Computed values

Pb₂ZrTiO₆ (No. 25) (+0.75% (010) biaxial strain) was studied in DFT (PBEsol), where its longest distance from Pb to its first shell of neighbours equals 2.908 Å and its strain normal to the (010) plane equals -0.520 %.